{"formula": "(010) Zr3WRu2Si3 surface", "sg": "Amm2", "case": "17.8 Å film", "xc": "r²SCAN", "computed E_gap [eV]": 0.00}
{"formula": "beta-Zn2V2O7", "sg": "C2/m", "xc": "r²SCAN", "computed E_gap [eV]": 2.24}
{"formula": "SiC", "sg": "R-3m", "experiment": "SiC (phase not stated): band gap = 3.0 eV (298 K)", "xc": "LDA", "computed E_gap [eV]": 0.40}
{"formula": "galena (PbS)", "experiment": "band gap = 0.41 eV (direct)", "xc": "GGA-PBE", "computed E_gap [eV]": 0.57}
{"formula": "In3AlGa2N6", "sg": "P31m", "xc": "HSE06@PBE", "computed E_gap [eV]": 1.47}
{"formula": "(010) ordered W0.5Mo0.5Ge0.5Si1.5 surface", "sg": "Amm2", "case": "4.6 Å film", "xc": "RPBE", "computed E_gap [eV]": 0.00}
{"formula": "ordered GaSe0.5S0.5", "sg": "R3m", "case": "two-dimensional (2D) nanosheet, 3 layers", "xc": "HSE06@PBE", "computed E_gap [eV]": 2.13}
{"formula": "AlInN2", "sg": "P-4m2", "experiment": "Al0.5In0.5N (alloy, wurtzite, P63mc): optical gap = 2.56 eV (film, sputtered on sapphire, degenerate n-type 10^20-10^21 cm-3, Burstein-Moss shifted)", "xc": "GW (G₀W₀@PBE)", "computed E_gap [eV]": 1.96}
{"formula": "(10-10) w-AlN surface", "case": "5.4 Å film", "experiment": "bulk AlN (hexagonal, P63mc): band gap = 6.28 eV (0 K)", "xc": "GGA-PBEsol", "computed E_gap [eV]": 2.52}
{"formula": "Ge5SSe2Te2", "sg": "R3m", "case": "(11-20) surface, 6.0 Å film", "xc": "GGA-PBEsol", "computed E_gap [eV]": 0.53}
{"formula": "ordered SnS1.5Se0.5", "sg": "C2/m", "case": "two-dimensional (2D) nanosheet, 2 layers", "xc": "r2SCAN+D3(BJ)", "computed E_gap [eV]": 1.47}
{"formula": "(010) monoclinic YNbO4 surface", "case": "16.4 Å film", "experiment": "bulk YNbO4 (C2/c): optical gap = 4.3 eV (luminescence excitation spectrum)", "xc": "HSE06@PBE", "computed E_gap [eV]": 5.43}
{"formula": "ordered AlP0.6As0.4", "sg": "Imm2", "xc": "GGA-PBE", "computed E_gap [eV]": 1.44}
{"formula": "In2O3", "sg": "C2/m", "case": "(100) surface, 11.6 Å film", "experiment": "bulk In2O3 (phase not stated): optical gap = 3.7 eV (direct)", "xc": "HSE06@PBE", "computed E_gap [eV]": 2.08}
{"formula": "SbTaSe4", "sg": "Cm", "case": "two-dimensional (2D) nanosheet, 1 layer", "xc": "LDA", "computed E_gap [eV]": 0.00}
{"formula": "GeS", "case": "two-dimensional (2D) nanosheet", "xc": "r²SCAN", "computed E_gap [eV]": 1.94}
{"formula": "ordered Ga0.5Al0.5N", "sg": "P4/mmm", "xc": "HSE06@PBE", "computed E_gap [eV]": 2.35}
{"formula": "HfSn3S8", "case": "two-dimensional (2D) nanosheet", "xc": "HSE06@PBE", "computed E_gap [eV]": 1.85}
{"formula": "(11-20) ordered GaAs0.5Sb0.5 surface", "sg": "P3m1", "case": "6.3 Å film", "experiment": "bulk GaAs0.5Sb0.5 (alloy, F-43m): band gap = 0.81 eV", "xc": "HSE", "computed E_gap [eV]": 1.12}
{"formula": "ordered Hf0.5Zr0.5SiO4", "sg": "I-4m2", "xc": "GGA-PBE", "computed E_gap [eV]": 4.69}
{"formula": "LiAg3", "sg": "I4/mmm", "case": "(100) surface, 4.0 Å film", "xc": "WC", "computed E_gap [eV]": 0.00}
{"formula": "(11-20) CdZn2SeTe2 surface", "sg": "P3m1", "case": "8.5 Å film", "xc": "HSE", "computed E_gap [eV]": 2.52}
{"formula": "B2AsSb", "sg": "P-4m2", "xc": "GGA-PBEsol", "computed E_gap [eV]": 0.74}
{"formula": "(11-20) ordered Mg0.5Cd0.5S surface", "sg": "P3m1", "case": "10.2 Å film", "xc": "HSE06@PBE", "computed E_gap [eV]": 3.32}